Computed values

We ran HSE06 on the (101̄0) face of hexagonal Y₃PdAl₅ in #189 (12.1 Å thick) and found that its DOS near EF (about ±0.2 eV) is 0.521 states/eV per atom. When rhombohedral In₆GaP₃As₄ in #160 is calculated with r2SCANh, the computed largest gap near EF is 0.820 eV and the computed gap between the highest occupied and lowest unoccupied levels is 0.820 eV. We ran TM on tetragonal La₂Nb₂O₅S₂ in #139 and found that its DOS near EF (about ±0.4 eV) is 0.376 states/eV per atom. When a (110)-cut slab of TiW₂Mn (~9 Å thick, outermost Ti replaced by Hf) is calculated with PBEsol, the mean distance to the closest neighbouring atom is 2.553 Å, the thickness t measured between outermost atomic centres is 6.996 Å and the nearest-neighbor distance between a substituted site and the rest of the film is 2.689 Å. We ran vdW-DF3-opt2 on a neutral Hf vacancy (next to 3 Se and 3 Te) in a sheet of Hf₂PtSe₃Te₃ (relative to the pure elements, supercell of 27 atoms) (remark: doubtful: it includes the strain energy of another functional's geometry) and found that its formation energy is 5.09 eV. We ran PET-OMat-S (machine-learned potential) on orthorhombic Zn₂Mg₂S₃Se in #25 and found that its formation energy per atom is -1.07 eV/atom. We ran SevenNet-l3i5+D3(BJ) (machine-learned potential) on monoclinic SrZrAs₂O₈ in #12 and found that its compression modulus is 52 GPa. When the (101) surface of CaMg2Cu4 in I4/mcm (11.1 Å film) is calculated with HSE06, the work function is 3.58 eV. When the (010) face of monoclinic SrInClBr₂ in #11 (7.1 Å thick) is calculated with HSE06, the mean distance to the closest neighbouring atom is 2.948 Å, the separation of the film's two opposite outermost atomic planes is 6.223 Å and the shortest interatomic distance is 2.854 Å. When tetragonal ScFe₄P₂ in #136 is calculated with PBEsol, the DOS near EF (about ±0.4 eV) is 0.973 states/eV per atom, the spin polarization near the Fermi level is -6.45 % and the maximum atom-resolved spin moment is 0.650 μ_B. We ran rev-vdW-DF2 on Sc2AsPS8 in P1 and found that its hole effective mass (harmonic mean over directions) is 1.388 m₀ and its formation energy referenced to the P1̄ phases of ScPS₄ and ScAsS₄ is 2.713 meV per atom. When the (100) face of monoclinic Sr₂In₃Bi₂ in #12 (11.2 Å thick) is calculated with PBEsol, the surface energy σ is 0.45 J m⁻².